Calculated properties

Formula	Case	Functional	Remark	C 1s binding energy (referenced to the vacuum level of the adsorbate-free surface, calibrated to one measured line) [eV]
OH-terminated m-HfO2(-111) (terminal OH: 2.3 nm⁻², bridging OH: 2.3 nm⁻²)	C atom (bonded to 3 H and C; one of 8 alike) of intact adsorbed Hf(OiPr)4, surface coverage 0.57 nm⁻²	PBEsol ΔSCF on r2SCAN+rVV10 geometries	its lab check passed, but had no case like this	289.49